Relaxed structures from a DFT study of these cases:
- C on N's site with added H near the interface of pseudomorphic Al0.25Ga0.75N on GaN(0001)
- C on N's site near the interface of pseudomorphic Al0.25Ga0.75N on GaN(0001)

They can include metastable forms and reference structures, such as a clean host or a free molecule. Learned potentials proposed many of the starting structures, and made any amorphous part.

A periodic cell (Al20CGa140N159, charge +4, net moment 1 μB), relaxed in r2SCAN:
320
Lattice="12.7344 0 0 0 11.0283 0 0 0 25.7721" pbc="T T T"
N 3.182 1.837 0.67
N 6.365 1.839 0.713
N 9.549 1.838 0.67
N 12.733 1.839 0.714
N 1.589 4.593 0.714
N 4.775 4.593 0.713
N 7.955 4.594 0.713
N 11.142 4.594 0.713
N 3.182 7.353 0.714
N 6.365 7.351 0.669
N 9.549 7.354 0.713
N 12.733 7.351 0.67
N 1.592 10.108 0.714
N 4.772 10.108 0.714
N 7.959 10.108 0.713
N 11.139 10.108 0.714
Ga 1.597 0.921 1.335
Ga 4.771 0.921 1.335
Ga 7.964 0.921 1.334
Ga 11.137 0.921 1.334
Ga 0 3.675 1.345
Ga 3.184 3.669 1.335
Ga 6.368 3.675 1.345
Ga 9.551 3.669 1.334
Ga 1.587 6.435 1.335
Ga 4.781 6.435 1.334
Ga 7.954 6.435 1.333
Ga 11.148 6.435 1.334
Ga 0 9.183 1.334
Ga 3.184 9.189 1.345
Ga 6.367 9.183 1.334
Ga 9.551 9.189 1.345
N 1.591 0.921 3.292
N 4.771 0.921 3.292
N 7.959 0.921 3.292
N 11.139 0.921 3.292
N 3.181 3.675 3.292
N 6.365 3.677 3.299
N 9.549 3.675 3.291
N 12.732 3.677 3.299
N 1.588 6.435 3.292
N 4.775 6.435 3.292
N 7.955 6.435 3.291
N 11.142 6.435 3.292
N 3.181 9.191 3.299
N 6.365 9.189 3.292
N 9.549 9.191 3.298
N 12.732 9.189 3.292
Ga 3.179 1.839 3.933
Ga 6.362 1.838 3.929
Ga 9.546 1.84 3.932
Ga 12.729 1.838 3.929
Ga 1.587 4.597 3.93
Ga 4.769 4.597 3.929
Ga 7.955 4.597 3.929
Ga 11.136 4.597 3.929
Ga 3.178 7.353 3.929
Ga 6.363 7.354 3.932
Ga 9.546 7.353 3.93
Ga 12.729 7.354 3.933
Ga 1.586 10.111 3.929
Ga 4.771 10.111 3.929
Ga 7.953 10.111 3.929
Ga 11.138 10.111 3.93
N 0.002 1.839 5.883
N 3.186 1.84 5.886
N 6.37 1.839 5.883
N 9.553 1.84 5.884
N 1.594 4.597 5.883
N 4.777 4.597 5.883
N 7.962 4.597 5.882
N 11.144 4.597 5.882
N 0.002 7.354 5.885
N 3.185 7.353 5.882
N 6.37 7.354 5.884
N 9.553 7.354 5.883
N 1.593 10.111 5.883
N 4.778 10.111 5.883
N 7.961 10.111 5.882
N 11.145 10.111 5.883
Ga 1.596 0.92 6.523
Ga 4.781 0.919 6.523
Ga 7.965 0.919 6.523
Ga 11.147 0.92 6.524
Ga 0.004 3.677 6.522
Ga 3.188 3.678 6.522
Ga 6.373 3.678 6.521
Ga 9.556 3.678 6.524
Ga 1.596 6.435 6.523
Ga 4.78 6.435 6.522
Ga 7.965 6.434 6.524
Ga 11.147 6.434 6.524
Ga 0.004 9.192 6.524
Ga 3.188 9.191 6.522
Ga 6.373 9.191 6.523
Ga 9.556 9.191 6.524
N 1.593 0.922 8.475
N 4.779 0.922 8.474
N 7.963 0.921 8.473
N 11.145 0.922 8.474
N 0 3.679 8.475
N 3.186 3.681 8.474
N 6.371 3.68 8.473
N 9.553 3.679 8.474
N 1.593 6.438 8.473
N 4.777 6.438 8.472
N 7.962 6.436 8.474
N 11.144 6.436 8.474
N 0.001 9.194 8.474
N 3.185 9.193 8.475
N 6.371 9.193 8.473
N 9.553 9.193 8.476
Ga 3.184 1.842 9.107
Ga 6.371 1.841 9.111
Ga 9.552 1.841 9.116
Ga 12.733 1.841 9.114
Ga 1.589 4.601 9.11
Ga 4.778 4.601 9.109
Ga 7.961 4.599 9.117
Ga 11.14 4.599 9.118
Ga 3.183 7.354 9.116
Ga 6.368 7.356 9.114
Ga 9.55 7.354 9.118
Ga 12.733 7.356 9.116
Ga 1.59 10.112 9.114
Ga 4.777 10.11 9.111
Ga 7.959 10.113 9.117
Ga 11.143 10.113 9.118
N 0.003 1.84 11.068
N 3.19 1.844 11.062
N 6.378 1.841 11.062
N 9.557 1.842 11.064
N 1.592 4.605 11.061
N 4.784 4.605 11.06
N 7.966 4.6 11.068
N 11.144 4.6 11.069
N 0.002 7.358 11.064
N 3.186 7.354 11.067
N 6.373 7.356 11.062
N 9.554 7.353 11.068
N 1.593 10.113 11.068
N 4.782 10.109 11.063
N 7.961 10.114 11.068
N 11.148 10.115 11.069
Ga 1.596 0.922 11.692
Ga 4.79 0.919 11.684
Ga 7.97 0.922 11.71
Ga 11.146 0.922 11.713
Ga 0.003 3.68 11.7
Ga 3.189 3.693 11.679
Ga 6.375 3.681 11.697
Ga 9.556 3.678 11.712
Ga 1.593 6.441 11.709
Ga 4.783 6.442 11.707
Ga 7.963 6.437 11.711
Ga 11.148 6.437 11.712
Ga 0.003 9.192 11.713
Ga 3.188 9.193 11.7
Ga 6.375 9.191 11.709
Ga 9.556 9.192 11.701
N 4.764 0.936 13.643
N 0.004 3.678 13.647
N 3.188 3.674 13.634
N 6.37 3.68 13.644
N 3.184 9.198 13.647
N 9.553 9.193 13.645
N 1.626 0.943 13.661
N 7.995 0.94 13.667
N 11.118 0.94 13.671
N 9.554 3.644 13.668
N 1.562 6.459 13.666
N 4.808 6.461 13.665
N 7.93 6.454 13.667
N 11.175 6.454 13.668
N 0.003 9.161 13.671
N 6.37 9.16 13.667
Al 3.208 1.869 14.171
Ga 0.004 1.841 14.29
Ga 6.376 1.841 14.277
Al 9.555 1.843 14.271
Ga 1.591 4.604 14.27
Ga 4.782 4.608 14.272
Ga 7.963 4.599 14.285
Ga 11.143 4.599 14.286
Ga 3.184 7.358 14.283
Al 6.371 7.356 14.268
Ga 9.552 7.354 14.286
Al 12.733 7.356 14.271
Ga 1.593 10.116 14.289
Ga 4.779 10.113 14.276
Ga 7.963 10.112 14.284
Ga 11.143 10.112 14.288
C 3.155 1.811 16.173
N 9.549 1.84 16.167
N 6.372 1.871 16.239
N 12.722 1.869 16.248
N 1.555 4.582 16.234
N 4.81 4.586 16.234
N 7.927 4.577 16.241
N 11.173 4.576 16.242
N 12.729 7.348 16.167
N 3.182 7.389 16.242
N 6.367 7.353 16.165
N 9.549 7.385 16.242
N 1.61 10.082 16.248
N 4.745 10.087 16.239
N 7.988 10.091 16.241
N 11.106 10.089 16.244
Al 6.373 3.678 16.847
Al 9.549 9.184 16.847
Ga 1.558 0.895 16.91
Ga 4.83 0.885 16.885
Ga 7.981 0.913 16.855
Ga 11.124 0.913 16.858
Ga 9.551 3.671 16.851
Al 12.726 3.672 16.851
Ga 3.184 3.756 16.868
Ga 7.957 6.434 16.851
Ga 11.143 6.432 16.852
Ga 1.58 6.455 16.854
Ga 4.783 6.456 16.853
Al 3.176 9.188 16.852
Ga 6.382 9.175 16.855
Ga 12.718 9.175 16.858
N 6.363 3.673 18.737
N 12.728 3.67 18.741
N 3.175 9.186 18.742
N 9.543 9.188 18.738
N 1.596 0.921 18.849
N 4.745 0.928 18.822
N 7.985 0.935 18.806
N 11.1 0.934 18.81
N 3.178 3.638 18.806
N 9.545 3.636 18.806
N 1.553 6.447 18.805
N 4.803 6.449 18.804
N 11.168 6.448 18.806
N 7.921 6.45 18.805
N 6.361 9.15 18.805
N 12.725 9.145 18.809
Al 3.17 1.827 19.412
Al 9.544 1.839 19.414
Ga 12.713 1.844 19.432
Ga 6.372 1.85 19.423
Ga 1.565 4.591 19.42
Ga 4.789 4.592 19.419
Ga 7.953 4.593 19.413
Ga 11.139 4.591 19.414
Al 6.365 7.347 19.413
Al 12.723 7.346 19.414
Ga 3.177 7.352 19.417
Ga 9.545 7.356 19.413
Ga 1.585 10.087 19.432
Ga 4.761 10.087 19.425
Ga 7.96 10.103 19.415
Ga 11.128 10.102 19.417
N 3.178 1.836 21.3
N 9.544 1.836 21.303
N 6.361 7.35 21.301
N 12.729 7.348 21.303
N 6.361 1.874 21.374
N 12.725 1.874 21.383
N 1.554 4.572 21.371
N 4.802 4.573 21.37
N 7.921 4.574 21.37
N 11.169 4.574 21.371
N 3.178 7.386 21.372
N 9.545 7.387 21.37
N 1.618 10.084 21.383
N 4.736 10.087 21.375
N 7.985 10.088 21.371
N 11.104 10.088 21.373
Ga 1.59 0.919 21.974
Ga 4.763 0.92 21.975
Ga 7.961 0.919 21.974
Ga 11.127 0.918 21.977
Ga 3.178 3.665 21.974
Al 6.364 3.675 21.975
Ga 9.545 3.667 21.972
Al 12.726 3.675 21.978
Ga 1.58 6.435 21.974
Ga 4.776 6.435 21.973
Ga 7.948 6.435 21.971
Ga 11.142 6.434 21.972
Al 3.177 9.184 21.979
Ga 6.364 9.179 21.974
Al 9.545 9.187 21.973
Ga 12.725 9.178 21.977
N 1.62 0.938 23.933
N 4.735 0.938 23.932
N 7.986 0.938 23.932
N 11.101 0.937 23.935
N 3.178 3.635 23.932
N 9.544 3.636 23.931
N 6.361 3.675 23.87
N 12.729 3.676 23.872
N 1.552 6.451 23.932
N 4.803 6.451 23.931
N 7.919 6.452 23.931
N 11.17 6.452 23.932
N 6.361 9.15 23.932
N 12.727 9.149 23.935
N 3.178 9.188 23.873
N 9.544 9.189 23.869
Al 3.177 1.837 24.538
Ga 6.36 1.841 24.528
Al 9.543 1.838 24.538
Ga 12.727 1.841 24.528
Ga 1.582 4.592 24.529
Ga 4.772 4.592 24.528
Ga 7.95 4.593 24.527
Ga 11.138 4.593 24.528
Ga 3.177 7.353 24.529
Al 6.361 7.351 24.537
Ga 9.544 7.355 24.527
Al 12.727 7.35 24.538
Ga 1.588 10.106 24.528
Ga 4.766 10.106 24.529
Ga 7.956 10.106 24.528
Ga 11.132 10.106 24.529

A periodic cell (Al20CGa140N159, charge +4, net moment 1 μB), relaxed in r2SCAN:
320
Lattice="12.7344 0 0 0 11.0283 0 0 0 25.7721" pbc="T T T"
N 0 1.84 0.713
N 3.184 1.839 0.669
N 6.367 1.84 0.714
N 9.551 1.838 0.669
N 1.59 4.594 0.713
N 4.777 4.595 0.713
N 7.957 4.595 0.714
N 11.144 4.594 0.713
N 0 7.353 0.669
N 3.183 7.355 0.714
N 6.367 7.353 0.67
N 9.551 7.354 0.713
N 1.593 10.109 0.713
N 4.773 10.109 0.713
N 7.96 10.109 0.714
N 11.141 10.109 0.713
Ga 1.599 0.922 1.335
Ga 4.772 0.922 1.335
Ga 7.966 0.922 1.335
Ga 11.139 0.922 1.334
Ga 0.002 3.676 1.345
Ga 3.185 3.67 1.335
Ga 6.369 3.676 1.346
Ga 9.553 3.67 1.334
Ga 1.588 6.436 1.334
Ga 4.782 6.436 1.335
Ga 7.955 6.436 1.334
Ga 11.15 6.436 1.334
Ga 0.002 9.184 1.334
Ga 3.185 9.191 1.346
Ga 6.369 9.184 1.335
Ga 9.553 9.19 1.345
N 1.591 0.921 3.293
N 4.77 0.921 3.293
N 7.957 0.921 3.292
N 11.138 0.921 3.292
N 3.181 3.675 3.293
N 6.364 3.677 3.3
N 9.548 3.675 3.292
N 12.732 3.677 3.299
N 1.587 6.435 3.292
N 4.774 6.435 3.293
N 7.954 6.435 3.292
N 11.141 6.435 3.292
N 3.18 9.191 3.3
N 6.364 9.189 3.293
N 9.548 9.191 3.299
N 12.732 9.189 3.292
Ga 3.178 1.839 3.935
Ga 6.361 1.838 3.931
Ga 9.545 1.839 3.933
Ga 12.728 1.838 3.93
Ga 1.587 4.597 3.931
Ga 4.768 4.597 3.931
Ga 7.954 4.597 3.93
Ga 11.136 4.597 3.93
Ga 3.178 7.352 3.93
Ga 6.361 7.353 3.934
Ga 9.545 7.352 3.93
Ga 12.728 7.353 3.933
Ga 1.585 10.111 3.93
Ga 4.77 10.111 3.931
Ga 7.952 10.111 3.93
Ga 11.137 10.111 3.93
N -0.001 1.838 5.885
N 3.182 1.838 5.888
N 6.366 1.838 5.885
N 9.549 1.839 5.885
N 1.591 4.596 5.885
N 4.774 4.596 5.885
N 7.958 4.596 5.884
N 11.141 4.596 5.883
N -0.001 7.352 5.885
N 3.183 7.352 5.884
N 6.366 7.353 5.886
N 9.55 7.352 5.883
N 1.59 10.11 5.885
N 4.775 10.11 5.885
N 7.957 10.11 5.884
N 11.141 10.11 5.883
Ga 1.592 0.918 6.526
Ga 4.777 0.919 6.526
Ga 7.96 0.918 6.525
Ga 11.143 0.918 6.524
Ga 0.001 3.676 6.524
Ga 3.185 3.676 6.526
Ga 6.369 3.676 6.525
Ga 9.552 3.676 6.525
Ga 1.593 6.433 6.525
Ga 4.776 6.433 6.525
Ga 7.961 6.433 6.525
Ga 11.143 6.433 6.525
Ga 0 9.19 6.524
Ga 3.185 9.19 6.525
Ga 6.369 9.19 6.525
Ga 9.552 9.19 6.525
N 1.588 0.919 8.478
N 4.772 0.92 8.479
N 7.955 0.919 8.476
N 11.138 0.919 8.474
N 3.181 3.677 8.479
N 6.365 3.677 8.479
N 9.548 3.677 8.475
N 12.731 3.677 8.477
N 1.589 6.434 8.476
N 4.772 6.434 8.476
N 7.956 6.434 8.475
N 11.139 6.433 8.475
N 3.181 9.19 8.478
N 6.364 9.191 8.476
N 9.547 9.191 8.476
N 12.73 9.19 8.474
Ga 3.178 1.839 9.114
Ga 6.363 1.838 9.117
Ga 9.545 1.839 9.116
Ga 12.726 1.838 9.115
Ga 1.586 4.598 9.117
Ga 4.771 4.598 9.117
Ga 7.956 4.597 9.119
Ga 11.135 4.596 9.119
Ga 3.178 7.351 9.119
Ga 6.363 7.353 9.117
Ga 9.545 7.352 9.119
Ga 12.728 7.352 9.116
Ga 1.584 10.107 9.115
Ga 4.771 10.109 9.117
Ga 7.953 10.11 9.119
Ga 11.137 10.11 9.118
N 3.179 1.838 11.073
N 6.366 1.837 11.072
N 9.547 1.839 11.064
N 12.727 1.837 11.067
N 1.59 4.598 11.07
N 4.774 4.599 11.071
N 7.96 4.597 11.07
N 11.138 4.596 11.069
N 9.549 7.349 11.069
N 12.731 7.35 11.064
N 3.181 7.35 11.07
N 6.366 7.354 11.065
N 1.585 10.105 11.067
N 4.774 10.11 11.072
N 7.954 10.111 11.069
N 11.141 10.11 11.068
Ga 1.579 0.912 11.691
Ga 4.778 0.917 11.696
Ga 7.962 0.919 11.712
Ga 11.135 0.917 11.711
Ga 3.183 3.683 11.695
Ga 6.369 3.679 11.704
Ga 9.55 3.674 11.714
Ga 12.731 3.676 11.703
Ga 1.588 6.436 11.714
Ga 4.777 6.438 11.713
Ga 7.958 6.435 11.714
Ga 11.142 6.432 11.713
Ga 3.181 9.188 11.703
Ga 6.369 9.188 11.713
Ga 9.549 9.188 11.702
Ga 12.728 9.184 11.711
N 0.001 3.674 13.648
N 6.367 3.679 13.649
N 3.18 9.192 13.648
N 9.546 9.189 13.645
N 1.604 0.926 13.657
N 4.745 0.937 13.673
N 7.986 0.938 13.668
N 11.105 0.933 13.666
N 3.184 3.648 13.669
N 9.55 3.64 13.669
N 11.169 6.447 13.668
N 1.561 6.45 13.67
N 4.805 6.456 13.668
N 7.926 6.453 13.669
N 12.726 9.148 13.666
N 6.364 9.16 13.669
Al 3.166 1.833 14.167
Ga 6.374 1.845 14.286
Al 9.548 1.839 14.272
Ga 12.718 1.836 14.286
Ga 1.586 4.598 14.287
Ga 4.784 4.606 14.29
Ga 7.963 4.599 14.289
Ga 11.14 4.594 14.289
Al 12.728 7.346 14.273
Ga 3.182 7.352 14.29
Al 6.368 7.356 14.273
Ga 9.549 7.351 14.289
Ga 1.579 10.094 14.287
Ga 4.772 10.104 14.285
Ga 7.958 10.11 14.287
Ga 11.136 10.105 14.287
C 3.151 1.845 16.245
N 9.551 1.841 16.167
N 6.389 1.885 16.243
N 12.711 1.863 16.241
N 1.573 4.576 16.244
N 4.838 4.617 16.244
N 7.94 4.584 16.244
N 11.182 4.571 16.244
N 12.729 7.334 16.167
N 3.187 7.392 16.245
N 6.375 7.368 16.168
N 9.553 7.386 16.243
N 1.595 10.052 16.241
N 4.741 10.101 16.244
N 7.99 10.097 16.244
N 11.105 10.085 16.243
Ga 1.541 0.865 16.845
Al 0.006 3.666 16.849
Al 3.172 9.19 16.85
Al 9.549 9.184 16.847
Ga 4.859 0.903 16.884
Ga 7.987 0.92 16.857
Ga 11.123 0.91 16.854
Ga 3.234 3.746 16.871
Al 6.385 3.693 16.851
Ga 9.559 3.67 16.852
Ga 1.588 6.448 16.855
Ga 7.96 6.44 16.852
Ga 11.145 6.426 16.852
Ga 4.795 6.466 16.857
Ga 6.384 9.184 16.857
Ga 12.713 9.159 16.853
N 0.003 3.674 18.739
N 6.372 3.682 18.741
N 3.181 9.191 18.739
N 9.547 9.191 18.739
N 1.615 0.929 18.811
N 4.752 0.94 18.818
N 7.992 0.94 18.809
N 11.106 0.935 18.807
N 9.553 3.638 18.807
N 3.192 3.654 18.82
N 11.173 6.45 18.808
N 1.559 6.454 18.807
N 4.811 6.46 18.81
N 7.926 6.456 18.807
N 12.728 9.148 18.808
N 6.366 9.158 18.808
Al 3.177 1.841 19.402
Al 9.552 1.841 19.414
Ga 12.724 1.846 19.413
Ga 6.382 1.86 19.424
Ga 1.578 4.598 19.416
Ga 4.797 4.605 19.424
Ga 7.961 4.598 19.414
Ga 11.148 4.592 19.412
Al 12.729 7.349 19.413
Ga 3.183 7.357 19.416
Al 6.37 7.355 19.415
Ga 9.551 7.359 19.413
Ga 1.59 10.093 19.416
Ga 4.765 10.094 19.42
Ga 7.965 10.108 19.416
Ga 11.133 10.104 19.414
N 3.182 1.839 21.294
N 9.55 1.839 21.304
N 0 7.351 21.303
N 6.368 7.355 21.305
N 0 1.875 21.37
N 6.367 1.878 21.375
N 1.56 4.577 21.371
N 4.81 4.58 21.376
N 7.928 4.578 21.372
N 11.176 4.576 21.371
N 3.183 7.391 21.372
N 9.551 7.39 21.372
N 1.622 10.091 21.372
N 4.741 10.093 21.372
N 7.99 10.092 21.373
N 11.109 10.091 21.372
Ga 1.597 0.923 21.97
Ga 4.767 0.925 21.971
Ga 7.966 0.922 21.974
Ga 11.135 0.921 21.972
Al -0.001 3.676 21.972
Ga 3.184 3.67 21.97
Al 6.37 3.68 21.976
Ga 9.552 3.67 21.972
Ga 1.585 6.438 21.973
Ga 4.782 6.441 21.974
Ga 7.954 6.438 21.972
Ga 11.148 6.436 21.971
Al 3.182 9.19 21.974
Ga 6.368 9.185 21.974
Al 9.55 9.19 21.973
Ga 12.731 9.182 21.972
N 1.624 0.94 23.93
N 4.738 0.941 23.93
N 7.99 0.94 23.933
N 11.107 0.94 23.932
N 3.182 3.637 23.93
N 9.549 3.638 23.932
N 6.366 3.678 23.872
N 12.733 3.676 23.869
N 1.556 6.453 23.932
N 4.807 6.455 23.933
N 7.923 6.454 23.933
N 11.174 6.453 23.932
N 3.181 9.192 23.87
N 6.364 9.153 23.933
N 9.548 9.191 23.87
N 12.732 9.152 23.932
Al 3.18 1.839 24.537
Ga 6.363 1.843 24.528
Al 9.548 1.839 24.537
Ga 12.731 1.842 24.527
Ga 1.586 4.594 24.526
Ga 4.775 4.594 24.527
Ga 7.954 4.595 24.528
Ga 11.143 4.594 24.526
Ga 3.18 7.357 24.528
Al 6.364 7.353 24.537
Ga 9.548 7.356 24.527
Al 12.731 7.352 24.536
Ga 1.591 10.108 24.527
Ga 4.769 10.109 24.527
Ga 7.959 10.108 24.528
Ga 11.136 10.108 24.527

A periodic cell (Al20CGa140N159, charge +2, net moment 1 μB), relaxed in r2SCAN:
320
Lattice="12.7344 0 0 0 11.0283 0 0 0 25.7721" pbc="T T T"
N -0.001 1.84 0.714
N 3.183 1.838 0.67
N 6.366 1.84 0.715
N 9.55 1.838 0.67
N 1.589 4.594 0.714
N 4.776 4.594 0.715
N 7.956 4.594 0.715
N 11.143 4.594 0.714
N -0.001 7.352 0.669
N 3.182 7.354 0.715
N 6.366 7.352 0.67
N 9.55 7.354 0.714
N 1.592 10.108 0.714
N 4.772 10.109 0.715
N 7.959 10.108 0.715
N 11.14 10.108 0.714
Ga 1.597 0.922 1.338
Ga 4.77 0.922 1.338
Ga 7.964 0.922 1.337
Ga 11.137 0.922 1.337
Ga 0 3.676 1.349
Ga 3.184 3.67 1.338
Ga 6.367 3.676 1.349
Ga 9.551 3.67 1.337
Ga 1.586 6.436 1.337
Ga 4.78 6.436 1.338
Ga 7.954 6.436 1.338
Ga 11.148 6.436 1.337
Ga 0 9.184 1.337
Ga 3.183 9.19 1.349
Ga 6.367 9.184 1.338
Ga 9.551 9.19 1.349
N 1.59 0.92 3.295
N 4.77 0.92 3.295
N 7.957 0.92 3.294
N 11.137 0.92 3.294
N 3.18 3.674 3.295
N 6.363 3.676 3.302
N 9.547 3.674 3.294
N 12.731 3.676 3.301
N 1.586 6.434 3.294
N 4.774 6.434 3.295
N 7.953 6.434 3.294
N 11.141 6.434 3.293
N 3.18 9.19 3.302
N 6.363 9.188 3.295
N 9.547 9.19 3.301
N 12.731 9.188 3.294
Ga 3.178 1.838 3.937
Ga 6.362 1.837 3.933
Ga 9.545 1.838 3.935
Ga 12.729 1.837 3.932
Ga 1.587 4.596 3.933
Ga 4.769 4.596 3.933
Ga 7.954 4.596 3.932
Ga 11.136 4.596 3.932
Ga 3.178 7.351 3.932
Ga 6.362 7.352 3.936
Ga 9.545 7.351 3.932
Ga 12.729 7.352 3.935
Ga 1.585 10.11 3.932
Ga 4.771 10.11 3.933
Ga 7.953 10.11 3.932
Ga 11.138 10.11 3.932
N 3.18 1.837 5.89
N 6.363 1.837 5.887
N 9.547 1.837 5.888
N 12.731 1.837 5.887
N 1.589 4.594 5.887
N 4.772 4.595 5.888
N 7.956 4.595 5.886
N 11.139 4.594 5.885
N 3.18 7.351 5.886
N 6.364 7.352 5.888
N 9.547 7.351 5.886
N 12.731 7.351 5.887
N 1.588 10.108 5.887
N 4.772 10.109 5.887
N 7.955 10.109 5.886
N 11.139 10.108 5.885
Ga 1.589 0.918 6.526
Ga 4.774 0.918 6.526
Ga 7.957 0.918 6.526
Ga 11.14 0.917 6.524
Ga 3.182 3.676 6.526
Ga 6.366 3.675 6.526
Ga 9.549 3.676 6.526
Ga 12.732 3.676 6.524
Ga 1.59 6.432 6.525
Ga 4.774 6.432 6.526
Ga 7.958 6.432 6.526
Ga 11.14 6.432 6.525
Ga 3.182 9.189 6.525
Ga 6.366 9.19 6.526
Ga 9.549 9.189 6.525
Ga 12.732 9.189 6.524
N 1.586 0.917 8.48
N 4.77 0.918 8.481
N 7.953 0.918 8.478
N 11.136 0.917 8.476
N 3.179 3.675 8.481
N 6.363 3.675 8.481
N 9.546 3.675 8.477
N 12.729 3.676 8.479
N 1.587 6.432 8.478
N 4.771 6.432 8.479
N 7.954 6.432 8.477
N 11.137 6.431 8.477
N 3.179 9.188 8.48
N 6.362 9.19 8.478
N 9.545 9.189 8.479
N 12.728 9.188 8.476
Ga 3.177 1.837 9.111
Ga 6.363 1.837 9.115
Ga 9.544 1.838 9.114
Ga 12.725 1.837 9.112
Ga 1.585 4.596 9.114
Ga 4.771 4.596 9.115
Ga 7.956 4.596 9.118
Ga 11.135 4.595 9.117
Ga 3.178 7.349 9.118
Ga 9.545 7.35 9.117
Ga 6.363 7.351 9.116
Ga 12.727 7.35 9.114
Ga 1.583 10.105 9.112
Ga 4.771 10.107 9.115
Ga 7.953 10.109 9.117
Ga 11.137 10.108 9.116
N 3.176 1.836 11.073
N 6.363 1.836 11.074
N 9.544 1.837 11.065
N 12.724 1.835 11.067
N 1.588 4.596 11.072
N 4.771 4.597 11.073
N 7.957 4.596 11.072
N 11.136 4.594 11.071
N 3.179 7.348 11.072
N 9.546 7.348 11.07
N 12.729 7.348 11.065
N 6.363 7.352 11.066
N 1.582 10.102 11.067
N 4.772 10.108 11.073
N 7.952 10.11 11.071
N 11.139 10.108 11.069
Ga 1.575 0.91 11.686
Ga 4.774 0.916 11.693
Ga 7.958 0.918 11.71
Ga 11.132 0.916 11.708
Ga 3.18 3.681 11.692
Ga 6.366 3.678 11.701
Ga 9.547 3.673 11.711
Ga 12.728 3.675 11.7
Ga 1.585 6.435 11.711
Ga 4.774 6.437 11.711
Ga 7.954 6.433 11.711
Ga 11.138 6.431 11.711
Ga 3.177 9.187 11.699
Ga 6.365 9.187 11.71
Ga 9.546 9.187 11.699
Ga 12.725 9.182 11.708
N 6.365 3.677 13.649
N 12.733 3.672 13.648
N 3.178 9.19 13.648
N 9.543 9.188 13.645
N 1.599 0.923 13.653
N 4.742 0.935 13.673
N 7.983 0.936 13.669
N 11.102 0.931 13.666
N 3.182 3.646 13.669
N 9.548 3.639 13.669
N 1.559 6.449 13.671
N 11.168 6.446 13.668
N 4.803 6.454 13.67
N 7.924 6.451 13.67
N 12.723 9.146 13.666
N 6.361 9.158 13.67
Al 3.159 1.829 14.169
Ga 6.371 1.843 14.285
Al 9.546 1.838 14.271
Ga 12.716 1.835 14.282
Ga 1.585 4.596 14.286
Ga 4.782 4.603 14.289
Ga 7.961 4.598 14.287
Ga 11.139 4.593 14.287
Al 12.726 7.344 14.272
Ga 3.181 7.351 14.288
Al 6.367 7.355 14.272
Ga 9.548 7.35 14.287
Ga 1.577 10.093 14.283
Ga 4.77 10.103 14.284
Ga 7.957 10.109 14.286
Ga 11.134 10.104 14.285
C 3.155 1.846 16.236
N 9.55 1.84 16.166
N 6.388 1.884 16.243
N 12.711 1.863 16.239
N 1.573 4.574 16.244
N 4.837 4.616 16.244
N 7.939 4.583 16.243
N 11.181 4.57 16.243
N 12.729 7.333 16.166
N 3.186 7.391 16.244
N 6.374 7.368 16.167
N 9.552 7.385 16.243
N 1.595 10.052 16.239
N 4.74 10.101 16.244
N 7.989 10.096 16.244
N 11.104 10.084 16.241
Ga 1.543 0.866 16.841
Al 0.006 3.666 16.849
Al 3.172 9.19 16.849
Al 9.549 9.184 16.847
Ga 4.853 0.906 16.886
Ga 7.986 0.92 16.857
Ga 11.122 0.91 16.853
Ga 3.233 3.739 16.873
Al 6.384 3.693 16.851
Ga 9.558 3.67 16.852
Ga 1.588 6.447 16.855
Ga 7.959 6.44 16.852
Ga 11.145 6.426 16.852
Ga 4.793 6.465 16.856
Ga 6.382 9.184 16.857
Ga 12.713 9.159 16.852
N 0.003 3.674 18.737
N 6.371 3.682 18.739
N 3.181 9.191 18.737
N 9.547 9.191 18.737
N 1.617 0.93 18.808
N 4.753 0.939 18.82
N 7.992 0.94 18.808
N 11.106 0.935 18.806
N 9.552 3.638 18.806
N 3.193 3.655 18.822
N 11.174 6.45 18.806
N 1.559 6.454 18.806
N 4.811 6.46 18.809
N 7.926 6.455 18.806
N 12.728 9.147 18.806
N 6.366 9.157 18.807
Al 3.178 1.842 19.403
Al 9.553 1.841 19.416
Ga 12.725 1.847 19.414
Ga 6.383 1.859 19.427
Ga 1.578 4.598 19.418
Ga 4.797 4.605 19.427
Ga 7.961 4.598 19.416
Ga 11.148 4.592 19.414
Al 12.729 7.349 19.415
Ga 3.183 7.358 19.417
Al 6.371 7.355 19.417
Ga 9.551 7.359 19.415
Ga 1.591 10.094 19.417
Ga 4.766 10.094 19.422
Ga 7.966 10.108 19.418
Ga 11.133 10.104 19.416
N 3.182 1.839 21.293
N 9.55 1.839 21.302
N 0 7.351 21.301
N 6.368 7.355 21.303
N 0 1.875 21.369
N 6.367 1.879 21.375
N 1.559 4.577 21.371
N 4.811 4.579 21.377
N 7.927 4.578 21.371
N 11.176 4.576 21.37
N 3.183 7.391 21.371
N 9.551 7.391 21.371
N 1.623 10.091 21.37
N 4.741 10.092 21.372
N 7.991 10.092 21.372
N 11.108 10.09 21.371
Ga 1.597 0.923 21.974
Ga 4.767 0.926 21.975
Ga 7.967 0.923 21.978
Ga 11.135 0.921 21.975
Al -0.001 3.676 21.975
Ga 3.184 3.669 21.974
Al 6.37 3.68 21.981
Ga 9.552 3.67 21.976
Ga 1.584 6.439 21.977
Ga 4.782 6.442 21.979
Ga 7.953 6.439 21.976
Ga 11.148 6.436 21.975
Al 3.181 9.19 21.977
Ga 6.368 9.184 21.978
Al 9.55 9.19 21.976
Ga 12.731 9.181 21.975
N 1.625 0.94 23.93
N 4.738 0.94 23.93
N 7.992 0.94 23.933
N 11.107 0.939 23.931
N 3.182 3.636 23.93
N 9.549 3.637 23.932
N -0.001 3.676 23.868
N 6.366 3.677 23.872
N 1.556 6.453 23.932
N 4.808 6.455 23.933
N 7.923 6.454 23.933
N 11.175 6.453 23.931
N 3.182 9.191 23.869
N 6.365 9.152 23.933
N 9.549 9.191 23.869
N 12.733 9.15 23.931
Al 3.181 1.839 24.541
Ga 6.365 1.843 24.533
Al 9.549 1.839 24.541
Ga 12.733 1.842 24.531
Ga 1.587 4.593 24.531
Ga 4.777 4.594 24.532
Ga 7.955 4.594 24.533
Ga 11.145 4.593 24.531
Ga 3.181 7.357 24.533
Al 6.366 7.353 24.542
Ga 9.549 7.357 24.532
Al 12.732 7.352 24.541
Ga 1.593 10.108 24.532
Ga 4.769 10.108 24.532
Ga 7.961 10.108 24.532
Ga 11.137 10.107 24.531
